Simulation summary

compound; symmetry; functional; remark; result
Co₃TiO₈; P6₃mc; HSE06; -; computed band gap 2.57 eV
SrCuInTe₃; P2₁/m; r²SCAN+rVV10; -; elastic constant (C46) 2.4 GPa
Tl₄SeCl₂; I4̄2d; r²SCAN+rVV10; -; "quadrupole coupling size (Cl) 2.37 MHz; highest NQR line (Cl) 1.27 MHz"
Cs₂(O₂)Cl; C2/m; r²SCAN+rVV10; -; "energy above hull 21 meV/atom; cohesive energy 3.24 eV/atom; density 4.24 g/cm³"
Mo2As3; C2/m; r2SCAN; -; "unscreened plasma energy of free electrons 2.11 eV; least unscreened plasma energy over polarisations 1.59 eV; lowest plasmon 21.97 eV; sunlight absorbed by an opaque piece 52 %; daylight through a 10 nm film 26 %; width of hyperbolic range 0.00 eV"
La₃AuIn₃Ge₂; P6̄2m; r2SCAN; -; states at the Fermi level per eV per atom of its element (Ge 4p) 0.33
Sr₂Au₄Ga₃Sb; P4̄m2; r2SCAN; -; "field gradient Vzz (Sr) 1.65 ×10²¹ V/m²; field gradient's asymmetry (Sr) 0.82; quadrupole coupling size (Sr) 12.2 MHz; highest NQR line (Sr) 1.91 MHz; field gradient Vzz (Sb) -10.3 ×10²¹ V/m²; field gradient's asymmetry (Sb) 0.00"
Rb₂TiP₂; Ibam; HSE06; -; computed band gap 1.06 eV
ScPdPtSn; F4̄3m; r2SCAN; -; computed band gap with spin-orbit coupling 0.00 eV
K₄InCl₅; C2/m; r²SCAN+rVV10; -; mean electron effective mass 1.90 electron masses
CePdGa3; Cmcm; r2SCAN; -; "mean Bader charge (Ce) 1.50 e; mean Bader charge (Pd) -0.93 e; mean Bader charge (Ga) -0.19 e"
Ba₂PdH₄; Pnma; r2SCAN; -; "energy above hull 0.0 meV/atom; cohesive energy 3.13 eV/atom; density 5.40 g/cm³"
PdCr2Te6; P-31m; r²SCAN+rVV10; -; bulk modulus 39 GPa
Nb₄Au; Fmmm; r2SCAN; -; "nearest neighbours (Au–Au) 2.80 Å; nearest neighbours (Nb–Nb) 2.80 Å"
YCo₂SnC; Cmcm; r2SCAN; -; volume 15.2 Å³ per atom
BaLaGe₂; Cmcm; r2SCAN; metallic, and in good metals electrons carry most of the heat; "bulk over shear modulus 1.34; longitudinal sound speed 3.87 km/s; transverse sound speed 2.37 km/s; mean sound speed 2.62 km/s; Debye temperature 249 K; minimum lattice thermal conductivity 0.49 W/(m K)"
YCu2Ga; P63/mmc; r2SCAN; -; states at the Fermi level 0.57 per eV per atom
Ca₄Cu₃Ge; Pmm2; r2SCAN; -; "mean Bader charge (Ca) 1.32 e; mean Bader charge (Cu) -1.23 e; mean Bader charge (Ge) -1.58 e"
WMoSe₂S₂; P3̄m1; r²SCAN+rVV10; -; "electron density of states mass 1.5 m_e; effective density of conduction states at 300 K 4.8e+19 per cm³; distance to the next conduction band 0.00 eV; hole mass 0.89 m_e; hole density of states mass 0.83 m_e; effective density of valence states at 300 K 1.9e+19 per cm³"
V₃O₅F₃; Cc; r²SCAN+U; -; "mean Bader charge (V) 2.30 e; mean Bader charge (O) -0.96 e; mean Bader charge (F) -0.69 e"
Sr2BiTaO6; P4mm; r2SCAN; -; volume 16.1 Å³ per atom
Zr₂RuAl₃; P6₃/mmc; r2SCAN; metallic, and in good metals electrons carry most of the heat; "bulk over shear modulus 1.56; longitudinal sound speed 6.76 km/s; transverse sound speed 3.97 km/s; mean sound speed 4.40 km/s; Debye temperature 509 K; minimum lattice thermal conductivity 1.2 W/(m K)"
Ba₂MgIn₄Sn₃; P4̄m2; r2SCAN; -; formation energy -0.43 eV per atom
LaPt₄In₆; I4̄2m; r2SCAN; -; "interband ε2 (3 eV) 17; interband ε2 (5 eV) 6.7"
Na₂Li₃CoO₄; Pnnm; r²SCAN+U shifted to the HSE06 gap; -; "refractive index at long wavelengths 1.75; electronic permittivity 3.07; refractive index at 589 nm 1.80; birefringence at long wavelengths 0.049; birefringence at 589 nm 0.059; Abbe number 19"
RbLuSiS₄; Pnma; r²SCAN+rVV10; -; mean electron effective mass 0.96 electron masses
K₂PaCl₄F₂; C2/m; r²SCAN+rVV10; -; "mean Bader basin volume (K) 21.4 Å³; mean Bader basin volume (Pa) 19.1 Å³; mean Bader basin volume (Cl) 32.1 Å³; mean Bader basin volume (F) 17.1 Å³"
C₆H₁₄N₈O₂; C2/c; r²SCAN+rVV10; -; "hole mass (along b) 5.6 m_e; hole mass (at 17° from the normal to the bc plane) 13 m_e; hole mass (at 17° from c) 20 m_e"
SrRh₆Sn₃Sb; P6̄m2; r2SCAN; -; "electrons per atom (filled shells, Rh 4d) 8.5; band centre from the Fermi level (filled shells, Rh 4d) -2.26 eV; electrons per atom (filled shells, Sn 5s) 1.4; band centre from the Fermi level (filled shells, Sn 5s) -7.89 eV; electrons per atom (filled shells, Sn 5p) 2.7; band centre from the Fermi level (filled shells, Sn 5p) -3.33 eV"
Ba₃Al₂Se₆; C2/c; r²SCAN+rVV10 shifted to the HSE06 gap; -; "onset of direct absorption at 1 per μm 3.77 eV; computed onset above band gap 0.29 eV; onset of direct absorption at 10 per μm 4.09 eV; direct absorption at 589 nm 0.00 per μm; efficiency of an ideal solar cell 0.5 μm thick by direct absorption 0.5 %"
C8H4F3N; P21/c; r²SCAN+rVV10; -; distance to the next valence band 0.00 eV
AuIn₃Sn₂S₈; R3m; r2SCAN; -; volume 23.6 Å³ per atom